Computed values

crystal & symmetry & functional & theoretical density [g cm⁻³] & energy relative to competing phases [meV/atom] & cohesive energy of the solid [eV per atom] \\
\hline
Ba3IrO6 & P21/c, no. 14 & r²SCAN & 6.91 & 9 & 5.25 \\